Computed values

[DFT (r2SCAN)] a-In-Zn-O (cation ratio In:Zn = 2:1), In atom (bonded to 5 O; 3.09 Å from the defect) at an O vacancy holding one H (charge +1; as H on metal; the missing O was bonded to 3 In and 1 Zn; nearest metals In at 1.9 Å, In at 2.3 Å, In at 2.3 Å, Zn at 2.7 Å and In at 3.3 Å) (remark: such values missed their lab check, which had only other elements; a learned potential made the glass): C_Q(¹¹⁵In) = 166 MHz, quadrupolar asymmetry parameter η_Q = 0.35
[DD-r2SCAN] bixbyite In2O3 (Ia-3), interstitial F, net spin 2 μB at charge +1 and 1 μB at charge 0 (remark: the same atoms are lower as another defect; from an extrapolated curve; such barriers missed their lab check, and real ones can be far lower): classical barrier for electron capture at charge state +1 (configuration-coordinate diagram) = 0.46 eV, Marcus activation energy for electron capture by the defect in charge state +1 = 0.83 eV